Crystal  Symmetry  System  Method  Magnetic moment [μB per atom]
NbWV2O8  Cmm2  +1.2% biaxial strain in the (100) plane  PBEsol  0.23